DFT results

Y4ScSb5 (I4/m), (100) surface, 14.4 Å film by SevenNet-l3i5 (machine-learned potential) => surface energy σ 0.78 J/m^2
SnPb3S4(10-10) surface (R-3m), 3.6 Å film by HSE06 => surface energy σ 0.37 J/m^2
Al3Cu3Pt4(11-20) surface (P3m1), 6.2 Å film by r²SCAN+SOC (remark: doubtful: it includes the strain energy of another functional's geometry) => surface energy σ 1.50 J/m^2
AgNiSc2(110) surface (P4/mmm), 6.7 Å film by PBEsol => surface energy σ 1.32 J/m^2
LaScO3 (P21/m), (001) surface, 19.2 Å film by LDA (remark: doubtful: it includes the strain energy of another functional's geometry) => surface energy σ 0.69 J/m^2
NbTiZr2N4(110) surface (P4mm), 4.4 Å film by HSE06 (remark: doubtful: it includes the strain energy of another functional's geometry) => surface energy σ 1.42 J/m^2
ZnTiZr4(110) surface (P4/mmm), 6.5 Å film by PBEsol => surface energy σ 1.67 J/m^2
AlCo2Mo(110) surface (Fm-3m), 6.2 Å film by PBEsol => surface energy σ 2.26 J/m^2